Calculations on a surface Rh atom (bonded to H and 9 Rh; level with the adsorbate-free surface's top heavy atom; one of 6 alike) beside reacted SiH3(NMe2) (split into C2H6NSi (on Rh) and 3 × H (on Rh)) on pristine rhodium (111) substrate (surface coverage 1.01 nm⁻²) with r2SCAN+rVV10 (remark: other products may be lower) yield a Rh-H bond distance of 1.88 Å, a smallest bond length d(Rh–Rh) of 2.61 Å and a largest bonded Rh–Rh distance of 2.73 Å.